DFT results

Compound  Space group  Case  lab value  Method  Remark  Result
Fe (iron)  Fm$\bar{3}$m, No. 225  (111) surface, thickness t = 15.7 Å  -  DFT-r2SCAN  doubtful  density of states within about 0.2 eV of the Fermi energy 1.765 states/eV per atom
Mn$_{3}$Ge  P6$_{3}$/mmc, No. 194  Ga substitutional on Ge, 1-in-6 replacement  -  DFT-PBE  doubtful  substitution energy 0.3 eV
GeSi$_{14}$C  P3m1, No. 156  neutral vacancy on the Si sublattice (site 3 of 14), 48-atom simulation cell  -  DFT-PBEsol  -  density of states within about 0.4 eV of the Fermi energy 0.137 states/eV per atom
Nb2W2MoS10  Cm  sheet, 2 layers  -  r²SCAN+D3(BJ)-ATM  -  density of states within about 0.2 eV of the Fermi energy 0.329 states/eV per atom
Sn$_{2}$CSi  P$\bar{4}$m2, No. 115  Bi substitutional on Sn, 1-in-16 replacement  -  DFT-r2SCAN  -  density of states within about 0.4 eV of the Fermi energy 0.132 states/eV per atom
TaMoO$_{4}$  P$\bar{6}$m2, No. 187  -  -  DFT-PBE  doubtful  density of states within about 0.4 eV of the Fermi energy 0.344 states/eV per atom
Ga$_{2}$AlAs$_{2}$Sb  P3m1, No. 156  (11$\bar{2}$0) surface, thickness t = 4.1 Å  -  DFT-PBEsol  -  calculated lowest direct bandgap 1.530 eV
Hf4CN3  C2/m  (010) surface, 4.8 Å film  -  DFT-PBE  -  surface energy 3.1 J/m²
cubic trivanadium silicide  -  Mo substitutional on vanadium, 1-in-24 replacement  -  DFT-r2SCAN  -  substitution energy 0.0 eV
SnSi$_{5}$  P3m1, No. 156  (11$\bar{2}$0) surface, slab thickness 4.0 Å, H-passivated  -  DFT-PBEsol  -  ionisation energy 5.1 eV
SnP$_{3}$ (tin triphosphide)  R$\bar{3}$m, No. 166  (10$\bar{1}$1) surface, thickness t = 16.3 Å  -  DFT-PBEsol  -  WF 4.5 eV
Ti$_{5}$C$_{2}$N$_{3}$  C2/m, No. 12  -  -  r²SCAN+D3(BJ)-ATM  -  density of states within about 0.4 eV of the Fermi energy 0.312 states/eV per atom
Li$_{2}$ZnSiGeO$_{6}$  P2, No. 3  -  -  DFT-r2SCAN  -  electron effective mass 0.49 m₀
TaNbVCN$_{2}$  Pm, No. 6  -  -  PET-OMat-S (machine-learned potential)  -  formation energy per atom -0.7 eV per atom
SnSi$_{4}$C$_{2}$Ge$_{3}$  Cm, No. 8  -  -  PET-OMAD-S (machine-learned potential)  without LO-TO splitting  highest Γ-point phonon frequency 729 1/cm
SnSi$_{2}$  I4/mmm, No. 139  (110) surface, thickness t = 4.7 Å  -  DFT-PBEsol  -  surface energy 0.6 J/m²
HfSSe  -  two-dimensional crystal  -  DFT-PBE  -  cell length a 3.705 Å; thickness excluding van der Waals radii 3.014 Å
Ba$_{2}$SrZr$_{2}$SnO$_{9}$  Cmmm, No. 65  -  -  DFT-r2SCAN  doubtful: the cell and its end members may not have kept one structure  mixing enthalpy with respect to Cmmm Ba$_{3}$Zr$_{2}$SnO$_{9}$ and Cmmm Sr$_{3}$Zr$_{2}$SnO$_{9}$ 0.088 meV per atom
SiO$_{2}$ (silica)  I4$_{1}$/amd, No. 141  (100) surface, thickness t = 3.5 Å  SiO2 (phase not stated): mean surface energy 0.307 J/m² (silica)  non-SCC DFTB (tight binding)  -  surface energy 0.9 J/m²
NbW2CrP2  P4mm  neutral Cr-on-P antisite (next to 1 Nb, 8 P and 5 W), 24-atom cell  -  DFT-PBE  -  average nearest-neighbor outward relaxation at the defect site -0.011 Å; largest displacement of a host atom 0.126 Å
IrNi2Cu  Pmmm  (110) surface, 8.4 Å film  -  DFT-PBEsol  -  WF 5.3 eV
LaSe (lanthanum monoselenide)  -  thin film exposing the (110) face, approximately 8 Å thick  -  r²SCAN+SOC  -  density of states within about 0.2 eV of the Fermi energy 0.572 states/eV per atom
MgCdZn$_{2}$O$_{4}$  P1, No. 1  neutral Zn interstitial, 32-atom simulation cell  -  DFT-PBEsol  -  largest displacement of a host atom 1.165 Å
B1 magnesium sulfide  -  neutral Mg interstitial, 54-atom simulation cell  -  DFT-PBE  doubtful: the moment doesn't fit the electron count, so bands are partly filled on this k-mesh  net μ$_{spin}$ per cell 1.25 Bohr magnetons; maximum spin magnetic moment on a single atom 0.040 Bohr magnetons
RbYS$_{2}$  R$\bar{3}$m, No. 166  (11$\bar{2}$0) surface, thickness t = 8.2 Å  -  DFT-r2SCAN  -  CBM depth below vacuum 1.8 eV
ordered Ge$_{0.25}$Si$_{0.75}$  Fmm2, No. 42  (100) surface, slab thickness 7.8 Å, H-passivated  -  DFT-PBEsol  -  γ (relative to bulk and molecular H$_{2}$) 0.244 J/m²
AuAl  P2$_{1}$/m, No. 11  (010) surface, thickness t = 7.0 Å  -  PET-OMAD-S (machine-learned potential)  -  surface energy 1.2 J/m²
CoPtCu  P3m1, No. 156  -  -  DFT-PBEsol  -  density of states within about 0.2 eV of the Fermi energy 0.901 states/eV per atom; ⟨v$_{F}$⟩ 3.762 10⁵ m/s; spin polarisation of the electronic states near the Fermi level -62.51 %; maximum spin magnetic moment on a single atom 1.832 Bohr magnetons
Li2ZrN2  P-3m1  neutral N vacancy, 45-atom cell  -  DFT-PBE  doubtful  net μ$_{spin}$ per cell 0.313 Bohr magnetons; maximum spin magnetic moment on a single atom 0.019 Bohr magnetons
Lu$_{3}$AlO$_{6}$  Cm, No. 8  -  -  DFT-PBE  -  electron effective mass 0.40 m₀
InN (indium nitride)  F$\bar{4}$3m, No. 216  (110) surface, thickness t = 5.4 Å  bulk InN (zincblende, F-43m): band gap 0.61 eV (direct)  DFT-HSE06  -  calculated lowest direct bandgap 1.450 eV
ordered CdSe$_{0.75}$S$_{0.25}$  P$\bar{4}$3m, No. 215  -  -  PBE0@PBE  -  calculated VBM–CBM gap 2.2 eV